Computed values

Q: What does r2SCAN+DMFT at 600 K give for MgCrVO4 [Imma] (double counting: following, kelvin: 600)?
A: The magnetic ions' share of the states at the poorer edge of the gap by DMFT, taken as 0 if there is no gap or a wide band sets it is 80 %.

Task: estimate the r2SCAN+DMFT at 600 K with a fixed double counting result for TaRhGe [Pnma].
Answer: magnetic ions' share of the states at the poorer edge of the gap by DMFT, taken as 0 if there is no gap or a wide band sets it 0.00 %